| crystal | symmetry | functional | result |
|---|---|---|---|
| AlCrIrO6 | P42nm | r2SCAN+U | valence-band hole effective mass within the ab plane 2.1 mₑ; effective mass of holes in the c direction 3.0 mₑ |
| InSn(BF4)F2 | C2 | r2SCAN+rVV10 | hole effective mass along b 0.48 mₑ; effective mass of holes at 20° to the ab-plane normal 2.2 mₑ; effective hole mass along a direction 20° from the a axis 2.9 mₑ |
| AgHfInTe3 | Cmcm | r2SCAN+rVV10 | hole effective mass along b 0.23 mₑ; effective mass of holes in the c direction 0.39 mₑ; hole mass along the a-axis 0.54 mₑ |
| Ca2O4Ti | Pnma | DFT-r2SCAN | hole effective mass along b 1.7 mₑ; effective mass of holes in the c direction 4.2 mₑ; hole mass along the a-axis 35 mₑ |
| GaLiSTe | Cc | DFT-r2SCAN | hole effective mass at 3 degrees from the crystallographic c direction 0.46 mₑ; hole effective mass along b 1.8 mₑ; effective mass of holes at 3° to the bc-plane normal 4.5 mₑ |
| BCaMnO4 | Pnma | r2SCAN+U | effective mass of holes in the c direction 1.6 mₑ; hole effective mass along b 2.1 mₑ; hole mass along the a-axis 5.4 mₑ |
| Cr3Li2NbO8 | P63mc | r2SCAN+U | valence-band hole effective mass within the ab plane 9.3 mₑ |
| C11H15N3O5 | P-1 | r2SCAN+rVV10 | effective mass of holes at 23° to the bc-plane normal 26 mₑ |
| BrMnO2Sr | Cmcm | r2SCAN+U | effective mass of holes in the c direction 2.5 mₑ; hole effective mass along b 22 mₑ; hole mass along the a-axis 23 mₑ |
| BaIrLa2O8 | P2/m | DFT-r2SCAN | hole effective mass along b 2.7 mₑ; effective hole mass along a direction 10° from the a axis 3.0 mₑ; effective mass of holes at 10° to the ab-plane normal 7.8 mₑ |
| AgF4OV | P21/c | DFT-r2SCAN | hole effective mass along b 4.4 mₑ; hole mass along the a-axis 4.6 mₑ |
| C6H8O5 | P2/c | r2SCAN+rVV10 | hole effective mass along b 2.4 mₑ |
| Ag2Se4W | I-42m | r2SCAN+rVV10 | valence-band hole effective mass within the ab plane 0.75 mₑ; effective mass of holes in the c direction 22 mₑ |
| CdMnO6Te | P-31c | r2SCAN+U | valence-band hole effective mass within the ab plane 3.2 mₑ; effective mass of holes in the c direction 2.2 mₑ |
| C6H22Cl4N2Sn | P-1 | r2SCAN+rVV10 | hole effective mass m_h* at 3° from [010] 2.2 mₑ; effective hole mass 21° away from the [101] direction 16 mₑ; effective hole mass 15° away from the [10−1] direction 46 mₑ |
| AgCoH6Na2 | P-3m1 | DFT-r2SCAN | valence-band hole effective mass within the ab plane 27 mₑ; effective mass of holes in the c direction 7.0 mₑ |